With HSE06, we obtain for the neutral point defect v_Cu (next to 6 Ca and 3 Mg) in CaMgCu (P31m, trigonal) (27-atom cell) a density of states within about 0.4 eV of the Fermi level of 0.512 states/eV per atom.
With r2SCAN+D3(BJ), we obtain for the point defect C_Si in 1T-SiTe2 (P-3m1, trigonal) (1 in 9) a density of states within about 0.4 eV of the Fermi level of 0.407 states/eV per atom.
With BEEF-vdW, we obtain for the point defect Hg_Al in L10 TiAl (1 in 16) a density of states within about 0.4 eV of the Fermi level of 0.909 states/eV per atom.
Calculations on the neutral point defect v_Co in Co2AuS4 (I41/amd, tetragonal) (28-atom cell) with r²SCAN yield a density of states within about 0.4 eV of the Fermi level of 0.504 states/eV per atom.
With MS-PBEl, we obtain for cubic Laves phase TaCo2 a density of states within about 0.4 eV of the Fermi level of 1.050 states/eV per atom, a spin polarisation near the Fermi level of 8.97 % and a largest spin moment on one atom of 1.297 μB.
Calculations on Sr3Pt4Zn4 (I-42m, tetragonal) with HSE06 yield a density of states within about 0.4 eV of the Fermi level of 0.294 states/eV per atom.
Calculations on NaCl-type InTe with r2SCAN-L (remark: doubtful: the k-mesh, or the interpolation on it, may be too coarse) yield a density of states within about 0.4 eV of the Fermi level of 0.473 states/eV per atom.
Calculations on the neutral point defect Al_Fe in FeAl5 (I4/mcm, tetragonal) (24-atom cell) with TM yield a density of states within about 0.4 eV of the Fermi level of 0.417 states/eV per atom.
With optPBE-vdW, we obtain for TiIrRh2 (P4/mmm) a density of states within about 0.4 eV of the Fermi level of 0.877 states/eV per atom and an energy of mixing from TiIr3 and TiRh3 in the Pm-3m structure of -4.663 meV/atom.
Calculations on the point defect Re_Pt in A15 Cr3Pt (Pm-3n, cubic) (12.5% Re) with HSE06 yield a density of states within about 0.4 eV of the Fermi level of 0.880 states/eV per atom.
With PBEsol, we obtain for the neutral point defect Nb_Ga in NbZn2Ga (P4/mmm, tetragonal) (32-atom cell) a density of states within about 0.4 eV of the Fermi level of 0.309 states/eV per atom.
With rVV10, we obtain for Hf3PdNiCuAl3 (P-6, hexagonal) a density of states within about 0.4 eV of the Fermi level of 0.579 states/eV per atom.
With PBEsol, we obtain for Ni substituting for Co in FeCoB2 (Amm2) (under +2% of biaxial strain in the (100) plane (on the ordered crystal's own axes), 16.7% Ni) a density of states within about 0.4 eV of the Fermi level of 0.647 states/eV per atom, a spin polarisation near the Fermi level of -19.36 %, a net spin moment of the cell of 4.927 μB and a largest spin moment on one atom of 0.966 μB.
Calculations on MgPdNiIn (F-43m, cubic) with r²SCAN yield a density of states within about 0.4 eV of the Fermi level of 0.488 states/eV per atom.
Calculations on the neutral point defect v_W (site 4 of 4) in W5Mo7 (P2/m, monoclinic) (24-atom cell) with r²SCAN yield a density of states within about 0.4 eV of the Fermi level of 0.543 states/eV per atom.
Calculations on CaGa2Al (Pnma, orthorhombic) with optPBE-vdW yield a density of states within about 0.4 eV of the Fermi level of 0.316 states/eV per atom.
With r²SCAN, we obtain for a neutral N vacancy in Mn2RuZnN (P4/mmm) (40-atom cell) a density of states within about 0.4 eV of the Fermi level of 0.445 states/eV per atom, a net spin moment of the cell of 0.000 μB and a largest spin moment on one atom of 3.357 μB.
With PBEsol, we obtain for the point defect Pb_Tl in TlCoF6 (R-3, rhombohedral) (1 in 4) a density of states within about 0.4 eV of the Fermi level of 0.461 states/eV per atom, a spin polarisation near the Fermi level of -93.73 %, a net spin moment of the cell of 15 μB and a largest spin moment on one atom of 3.015 μB.
With r²SCAN, we obtain for the point defect In_Sn in Zr5Sn3C (P63/mcm, hexagonal) (1 in 12) a density of states within about 0.4 eV of the Fermi level of 0.535 states/eV per atom.
With HSE06, we obtain for Re substituting for Zr in ZrS (P4/nmm) (1 in 16) a density of states within about 0.4 eV of the Fermi level of 0.370 states/eV per atom.
With PBEsol, we obtain for the point defect Hf_Zr (13-fold site) in Zr4MoIn3 (P4/mmm, tetragonal) (1 in 16) a density of states within about 0.4 eV of the Fermi level of 0.643 states/eV per atom.
With PBEsol, we obtain for Y3Ir2NiAl3 (P31m, trigonal) a density of states within about 0.4 eV of the Fermi level of 0.624 states/eV per atom.
Calculations on the neutral point defect v_S (site 4 of 4) in ordered PtSSe0.75Te0.25 (P3m1, trigonal) (36-atom cell) with HSE06 yield a density of states within about 0.4 eV of the Fermi level of 0.124 states/eV per atom.
With PBEsol, we obtain for the neutral point defect v_Ti (14-fold site) in Ti3MnPd4 (P4/mmm, tetragonal) (32-atom cell) a density of states within about 0.4 eV of the Fermi level of 0.782 states/eV per atom, a spin polarisation near the Fermi level of -17.04 %, a net spin moment of the cell of 1.963 μB and a largest spin moment on one atom of 0.850 μB.